Task: estimate the r2SCAN meta-GGA result for tetragonal ThAu2Si2 [No. 139].
Answer: formation energy per atom -0.57 eV per atom

Q: What does r2SCAN+rVV10 give for orthorhombic RaBiO2Br [No. 63]?
A: The formation energy per atom is -2.13 eV per atom.

Task: estimate the r2SCAN+U result for tetragonal RaMnO2 [No. 92].
Answer: formation energy per atom -2.25 eV per atom

Task: estimate the r2SCAN meta-GGA result for orthorhombic Li2VN2 [No. 72].
Answer: formation energy per atom -0.95 eV per atom

Task: estimate the r2SCAN+rVV10 result for LiAg2VO4 [Pc].
Answer: formation energy per atom -1.69 eV per atom

In the lab, NiAl3 (orthorhombic, Pnma) shows a formation enthalpy of -36 kcal/mol, or -0.39 eV/atom (298 K).
Q: What does DFT (PBE) give for orthorhombic nickel trialuminide (NiAl3) [No. 63]?
A: The formation energy per atom is -0.37 eV per atom.

Task: estimate the r2SCAN+rVV10 result for NbReS2Br2 [Imm2].
Answer: formation energy per atom -0.89 eV per atom

Q: What does DFT (PBE) give for tetragonal Lu2RhAuSb2 [No. 122]?
A: The formation energy per atom is -0.91 eV per atom.

When Cr2N (P-31m) is measured, the formation enthalpy is -30.8 kcal/mol (298.15 K, combustion calorimetry).
Task: estimate the DFT (PBE) result for hexagonal dichromium nitride (NM calculation).
Answer: formation energy per atom -0.39 eV per atom

Task: estimate the r2SCAN meta-GGA result for orthorhombic Sc8Pt3B6 [No. 65].
Answer: formation energy per atom -0.90 eV per atom

Task: estimate the r2SCAN meta-GGA result for tetragonal Ra2SbSe [No. 141].
Answer: formation energy per atom -1.47 eV per atom

Task: estimate the r2SCAN meta-GGA result for monoclinic AgPS3 [No. 12].
Answer: formation energy per atom -0.24 eV per atom

Q: What does r2SCAN meta-GGA give for monoclinic Na3Gd3Hg2O8 [No. 12]?
A: The formation energy per atom is -2.33 eV per atom.

Task: estimate the DFT (PBE) result for orthorhombic CsEuInTe3 [No. 63].
Answer: formation energy per atom -1.05 eV per atom

Task: estimate the HSE06 hybrid DFT result for monoclinic LuAc2ScO6 [No. 11].
Answer: formation energy per atom -3.60 eV per atom

Q: What does r2SCAN+rVV10 give for monoclinic SrCuTeO4 [No. 9]?
A: The formation energy per atom is -1.66 eV per atom.

Q: What does r2SCAN+U give for triclinic Fe2ScNbO6 [No. 1]?
A: The formation energy per atom is -2.63 eV per atom.

Task: estimate the r2SCAN meta-GGA result for ScMgH5 [P4/mmm].
Answer: formation energy per atom -0.38 eV per atom

Q: What does r2SCAN meta-GGA give for Gd2Mg2Ru [I4/mmm]?
A: The formation energy per atom is -0.19 eV per atom.

Task: estimate the DFT (PBE) result for Rb2Pt3Se4 [Fmmm].
Answer: formation energy per atom -0.69 eV per atom

Task: estimate the r2SCAN+rVV10 result for VReO6 [R3].
Answer: formation energy per atom -2.01 eV per atom

Measurements on VBr3 (R-3) find a formation enthalpy of -433.5 kJ/mol (298 K).
Task: estimate the r2SCAN+rVV10 result for BiI3-type vanadium(III) bromide.
Answer: formation energy per atom -1.16 eV per atom

Q: What does DFT (PBE) give for SrEuAuAs [F-43m]?
A: The formation energy per atom is -0.99 eV per atom.

Q: What does r2SCAN+rVV10 give for trigonal Cs3LaV2O8 [No. 164]?
A: The formation energy per atom is -2.82 eV per atom.

Q: What does r2SCANh give for trigonal MgH(BH4) [No. 156]?
A: The formation energy per atom is -0.18 eV per atom.

Task: estimate the r2SCAN meta-GGA result for CaMn2Si2C [P4/mmm].
Answer: formation energy per atom -0.27 eV per atom

Q: What does r2SCAN+rVV10 give for trigonal Bi7Se9Br3 [No. 143]?
A: The formation energy per atom is -0.47 eV per atom.

Q: What does r2SCAN+rVV10 give for orthorhombic NaAlTe2 [No. 33]?
A: The formation energy per atom is -0.79 eV per atom.

Task: estimate the HSE06 hybrid DFT result for rhombohedral ordered LaGa0.5Al0.5O3 [No. 148].
Answer: formation energy per atom -3.12 eV per atom

Task: estimate the r2SCAN+rVV10 result for rhombohedral KMg(OH)3 [No. 146].
Answer: formation energy per atom -1.71 eV per atom

Q: What does r2SCAN+rVV10 give for KNaHg2Cl6 [Pmn21]?
A: The formation energy per atom is -1.39 eV per atom.

Q: What does r2SCAN meta-GGA give for rhombohedral Si3B4O12 [No. 146]?
A: The formation energy per atom is -2.70 eV per atom.